* Ga2Fr2SeS3 (P1): r2SCAN+rVV10 electron effective mass m* 0.42 mₑ
* ZnSnS3O12 (R3c), 119Sn Mössbauer spectrum: r²SCAN isomeric shift of Sn referred to CaSnO3 or SnO2 -0.29 mm/s, quadrupole splitting ΔE_Q of Sn -0.06 mm/s, electric field gradient (EFG) V_zz at tin nuclei 0.77 ×10²¹ V/m², EFG asymmetry parameter η at the Sn site 0.00
* WV2Se4S2 (P3m1): r2SCAN+rVV10 atomic volume 20.2 Å3/atom
* ZnNiSc2C (P4/mmm): r²SCAN real part of the relative permittivity at 633 nm 4.7, ε_2 at 633 nm 14